r²SCAN with HSE06 band edges gives Si(111) covered by ZrW2 (remark: this method failed its lab check) a Schottky barrier to the conduction band of 0.31 eV and a Schottky barrier to the valence band of 0.81 eV.
r²SCAN+rVV10 with HSE06 band edges predicts that ML WS2 contacted by Zn(10-10) (remark: this method failed a lab check: a barrier's change between two contacts, against spectra) has a Schottky barrier to the conduction band of 0.688 eV and a Schottky barrier to the valence band of 1.379 eV.
r²SCAN+rVV10 with HSE06 band edges gives the P63/mmc Zn(0001)/P63/m Si3N4(0001) interface (remark: this method failed a lab check: a barrier's change between two metals on one substrate) a Schottky barrier to the conduction band of 3.65 eV and a Schottky barrier to the valence band of 2.14 eV.
r²SCAN with HSE06 band edges gives Si(001) covered by IrSi, with segregated Ba (remark: this method failed its lab check) a Schottky barrier to the conduction band of 0.44 eV and a Schottky barrier to the valence band of 0.68 eV.
r²SCAN with HSE06 band edges gives ZnTe(001) covered by PdSn (remark: this method failed its lab check) a Schottky barrier to the conduction band of 1.16 eV and a Schottky barrier to the valence band of 0.80 eV.
r²SCAN+rVV10 with HSE06 band edges gives the Al(111)/Ga2O3(010) (β-gallia structure) interface a Schottky barrier to the conduction band of 0.53 eV.
r²SCAN with HSE06 band edges predicts that Si(111) covered by C49-TiSi2, with segregated Mg (remark: this method failed its lab check) has a Schottky barrier to the conduction band of 0.38 eV and a Schottky barrier to the valence band of 0.74 eV.
r²SCAN+rVV10 with HSE06 band edges gives the Ru(0001)/ZrSiO4(100) (zircon structure) interface a Schottky barrier to the conduction band of 2.31 eV.
r²SCAN+rVV10 with HSE06 band edges gives the Ag(001)/YF3(111) (β-YF3 structure) interface a Schottky barrier to the conduction band of 3.95 eV.
r²SCAN+rVV10 with HSE06 band edges gives the I4/mcm CuAl2(101)/P-3m1 SrZn2P2(10-11) interface (remark: this method failed a lab check: a barrier's change between two metals on one substrate) a Schottky barrier to the conduction band of 0.58 eV and a Schottky barrier to the valence band of 0.87 eV.
r²SCAN with HSE06 band edges gives N-terminated diamond(001) covered by Zr3Ga2 (remark: this method failed its lab check) a Schottky barrier to the conduction band of 3.71 eV and a Schottky barrier to the valence band of 1.58 eV.
r²SCAN with HSE06 band edges predicts that GaAs(110) covered by Ti2AlC (remark: this method failed a lab check: a barrier's change between two contacts on one III–V crystal; this method failed a lab check: a barrier's change between two nitrides or other such compounds on Si or Ge) has a Schottky barrier to the conduction band of 0.39 eV and a Schottky barrier to the valence band of 0.84 eV.
r²SCAN with hybrid band edges predicts that a ML WSe2 channel with an a-B0.6La0.4O0.91N0.39 dielectric (remark: a learned potential made the glass; this method failed its lab check) has an electron barrier height of 2.305 eV and a hole barrier height of 0.961 eV.
r²SCAN+rVV10 with HSE06 band edges predicts that Fm-3m Co2FeSi(110) on R3c BiFeO3(11-20) (remark: this method failed a lab check: a barrier's change between two metals on one substrate) has a Schottky barrier to the conduction band of 1.24 eV and a Schottky barrier to the valence band of 2.14 eV.
r²SCAN with HSE06 band edges gives InAlP2(001) covered by La (remark: this method failed a lab check: a barrier's change between two contacts on one III–V crystal; this method failed a lab check: a barrier's change between two nitrides or other such compounds on Si or Ge) a Schottky barrier to the conduction band of 0.58 eV and a Schottky barrier to the valence band of 1.65 eV.
r²SCAN with hybrid band edges predicts that a 4H-SiC channel with an a-Ta0.7Y0.3O2.2 dielectric (remark: a learned potential made the glass; this method failed a lab check: barrier for electrons) has an electron barrier height of 0.321 eV.
r²SCAN+rVV10 with HSE06 band edges predicts that the La(001)/BN(0001) (layered boron nitride structure) interface has a Schottky barrier to the conduction band of 1.11 eV.
r²SCAN+rVV10 with HSE06 band edges gives NiAl(110) on Ta2O5(110) (B-type pentoxide structure) a Schottky barrier to the conduction band of 1.54 eV.
r²SCAN with HSE06 band edges gives NbRh on SiGe(001) (remark: this method failed its lab check) a Schottky barrier to the conduction band of 0.72 eV and a Schottky barrier to the valence band of 0.31 eV.
DFT-r2SCAN gives the NiSi(010)/Si(001) contact (remark: an idealized interface; this method failed its lab check) a Schottky barrier height for electrons, φ_Bn of 0.51 eV and a valence-band Schottky barrier of 0.27 eV.
r²SCAN with HSE06 band edges predicts that InAlP2(110) covered by AuGa2 (remark: this method failed a lab check: a barrier's change between two contacts on one III–V crystal; this method failed a lab check: a barrier's change between two nitrides or other such compounds on Si or Ge) has a Schottky barrier to the conduction band of 1.20 eV and a Schottky barrier to the valence band of 1.03 eV.
r²SCAN with HSE06 band edges gives PtTe2 on ZnO(10-10) (remark: this method failed its lab check) a Schottky barrier to the conduction band of 1.25 eV and a Schottky barrier to the valence band of 1.25 eV.
r²SCAN+rVV10 with HSE06 band edges predicts that the P6/mmm YCu5(10-10)/Amm2 SrNb6O16(010) interface (remark: this method failed a lab check: a barrier's change between two metals on one substrate) has a Schottky barrier to the conduction band of 0.01 eV and a Schottky barrier to the valence band of 3.13 eV.
r²SCAN with HSE06 band edges gives YH2 on diamond(001) (remark: this method failed its lab check) a Schottky barrier to the conduction band of 4.33 eV and a Schottky barrier to the valence band of 0.96 eV.
r²SCAN with HSE06 band edges predicts that Yb3Ge5 on Ge(111) has a Schottky barrier to the conduction band of 0.28 eV and a Schottky barrier to the valence band of 0.37 eV.
r²SCAN with hybrid band edges gives a GaN channel with an a-Sr0.6Zr0.4O1.02N0.25 dielectric (remark: a learned potential made the glass; this method failed a lab check: barrier for electrons) an electron barrier height of 1.103 eV.
r²SCAN+rVV10 with HSE06 band edges gives the P63/mmc Ti3Al(0001)/Fd-3m MgAl2O4(111) interface (remark: this method failed a lab check: a barrier's change between two metals on one substrate) a Schottky barrier to the conduction band of 2.26 eV and a Schottky barrier to the valence band of 5.01 eV.
r²SCAN+rVV10 with HSE06 band edges predicts that the Pm-3m VIr3(111)/P63/mmc BN(0001) interface (remark: this method failed a lab check: a barrier's change between two metals on one substrate) has a Schottky barrier to the conduction band of 3.56 eV and a Schottky barrier to the valence band of 1.96 eV.
r²SCAN with HSE06 band edges predicts that Si(110) covered by PtSi, with segregated In (remark: this method failed its lab check) has a Schottky barrier to the conduction band of 0.66 eV and a Schottky barrier to the valence band of 0.46 eV.
r²SCAN+rVV10 with HSE06 band edges predicts that the Ru(0001)/Sn-terminated CaSnO3(010) (orthorhombic perovskite structure) interface has a Schottky barrier to the conduction band of 1.48 eV.
r²SCAN+rVV10 with HSE06 band edges gives the AgMg(110)/MgF2(101) (rutile structure) interface a Schottky barrier to the conduction band of 2.35 eV.
r²SCAN+rVV10 with HSE06 band edges predicts that the I4/mcm Hf2Si(211)/R-3m Ba2NF(10-14) interface (remark: this method failed a lab check: a barrier's change between two metals on one substrate) has a Schottky barrier to the conduction band of 0.03 eV and a Schottky barrier to the valence band of 1.81 eV.